DFT results

Si6Ta5Ti5 (Amm2, No. 38), neutral Ti_{Ta} center (next to 5 Si, 4 Ta and 6 Ti), 32-atom supercell, elemental reference states
functional: vdW-DF3-opt1
remark: doubtful: it includes the strain energy of another functional's geometry
defect formation energy: -0.32 eV

Ga4IrLa2Rh3 (P-4m2, No. 115), neutral V_{Ga} center (next to 1 Ga, 2 Ir and 2 Rh), 30-atom supercell, elemental reference states
functional: r²SCAN
remark: doubtful
defect formation energy: 2.55 eV

FrNa2Li2CuP2 (C2/m)
functional: GGA-PBEsol
hole mass (harmonic mean over directions): 0.531 m_e

Co2Se3Ti (P2_1/m, No. 11), 2D form, 1 ML
functional: r2SCAN+rVV10
net moment: 0.64 μB per atom

Fe2Pt5Ni3 (P4/mmm), (101) surface, 10.6 Å film
functional: r²SCAN
density of states within about 0.2 eV of the Fermi level: 0.715 states/eV per atom
spin polarisation near the Fermi level: -50.11 %
largest spin moment on one atom: 3.412 μB

Ba2P (Fd-3m), (110) surface, 11.6 Å film
functional: r²SCAN
mean distance to the nearest neighbour: 3.062 Å
distance between the film's outermost nuclei: 9.051 Å
shortest distance between two atoms: 2.957 Å

KRbS (001) surface (Pnma, No. 62), slab thickness = 9.4 Å
functional: r2SCAN+D4+SOC
ionization potential: 2.97 eV

BaCaGe2Zn2 (11-20) surface (P-3m1, No. 164), slab thickness = 8.7 Å
functional: GGA-PBEsol
computed band gap: 0.00 eV

Al2Co3Mn (101) surface (P4/mmm, No. 123), slab thickness = 10.7 Å
functional: r²SCAN
remark: doubtful: the cell isn't fully relaxed
surface energy: 2.54 J/m²

Be2SSe5Zn4 (P3m1, No. 156), neutral S_{Se} center (site 5 of 5), 48-atom supercell, elemental reference states
functional: SCAN
remark: doubtful: it includes the strain energy of another functional's geometry
defect formation energy: -0.19 eV

Pt2Si3 (P6_3/mmc, No. 194), Bi_{Si} center (6-fold site), Bi doping level: 16.7%
functional: HSE12s
density of states within about 0.4 eV of the Fermi level: 0.309 states/eV per atom

Cu2Mg3Rh (10-10) surface (P-3m1, No. 164), slab thickness = 3.8 Å
functional: r2SCAN+D3(BJ)-ATM
surface energy: 1.44 J/m²

Ta4InC2As (P-6m2), Sb substituting for As, 1 in 4
functional: r2SCAN+SOC
density of states within about 0.4 eV of the Fermi level: 0.370 states/eV per atom

CuO3Y (Pbcm, No. 57), Zn_{Cu} center, 1-in-8 replacement
functional: GGA-PBEsol
net spin moment of the cell: 1 μB
largest spin moment on one atom: 0.167 μB

barium hexafluoronickelate(IV), slab cut parallel to the (11-20) plane, around 11 angstroms thick, outermost fluorine swapped out for bromine
functional: BEEF-vdW
net moment: 0.21 μB per atom

CrB-type HfAl (Cmcm), (110) surface, 6.2 Å film
functional: GGA-PBEsol
density of states within about 0.2 eV of the Fermi level: 1.315 states/eV per atom

Ca3SrZn (010) surface (Cm, No. 8), slab thickness = 4.1 Å
functional: HSE
work function: 2.61 eV

CoO2Pd delafossite, Bi_{Co} center, Bi doping level: 14.3%
functional: GGA-PBEsol
density of states within about 0.4 eV of the Fermi level: 0.424 states/eV per atom

In4MgMnSe8 (R3m, No. 160)
functional: LDA
remark: not the ground state
density of states within about 0.4 eV of the Fermi level: 0.140 states/eV per atom
spin polarisation near the Fermi level: 70.99 %
largest spin moment on one atom: 4.577 μB

HfTa6Mo2 (C2/m), (001) surface, 9.4 Å film
functional: SCAN+rVV10
computed band gap: 0.00 eV

GeN4SiZn2 (I-42m, No. 121), neutral V_{Si} center, simulation box of 40 atoms
functional: PBEsol+D3(BJ)
net spin moment of the cell: 4 μB
largest spin moment on one atom: 0.637 μB

LaRu2B2 (Fddd)
functional: HSE
computed band gap: 0.00 eV

Ag3Al2Cu2 (11-20) surface (R3m, No. 160), slab thickness = 5.6 Å
functional: LDA
remark: doubtful: it includes the strain energy of another functional's geometry
surface energy: 1.28 J/m²

CuPtSb (001) surface (Cmce, No. 64), slab thickness = 12.9 Å
functional: LDA
remark: doubtful: it includes the strain energy of another functional's geometry
surface energy: 1.79 J/m²